Calculated properties

compound  space group  functional  bulk modulus B [GPa]
Be4IrIn  F-43m  DFT (PBEsol)  176